{"compound": "indium aluminum nitride (In4AlN5)", "space_group": "C2/m", "system": "+1% equibiaxial strain in (001)", "method": "GFN1-xTB (tight binding)", "cell volume per atom [Å³/atom]": 13.7}
{"compound": "Na2CO3", "space_group": "C2/m", "system": "+1.5% biaxial strain in (001), no Poisson relaxation", "method": "PBEsol", "E_strained − E_unstrained [meV/atom]": 2.249, "average of the two in-plane principal stresses (tension taken as positive) [GPa]": 2.013}